Computed values

crystal	space group	case	functional	result
CoAuSi<sub>2</sub>As<sub>2</sub>	#160	-	PBEsol	density 7.732 g/cm³; mean distance to the nearest neighbour 2.423 Å; lattice constant a 3.982 Å; lattice constant c 21.68 Å; mean distance from the Au site to its 8 nearest neighbours 2.670 Å
GaP	-	nanosheet, fixed GaAs cell	r2SCAN+D4	electron affinity 4.6 eV
Rb2V2OF10	P2/c	-	PBE+U	largest spin moment on one atom 0.000 μB
scheelite-type HfGeO<sub>4</sub>	-	-	HSE06@PBE	calculated band gap 5.9 eV